Calculated properties

Q: What does SevenNet-l3i5 (machine-learned potential) give for Ga3Nb3N8 (#174)?
A: The heat of formation is -0.49 eV atom⁻¹.

Task: estimate the PBE+D3(BJ) result for an atomically thin sheet of WSSe (#164) (4-layer).
Answer: E_vac − E_CBM 3.59 eV

Q: What does GGA-PBEsol give for Cu3Au-type Cu3Pt?
A: The θD from elastic constants is 317.3 K.

Task: estimate the PET-OMAD-S (machine-learned potential) result for Nb2WCN2 (#156).
Answer: incompressibility 319 GPa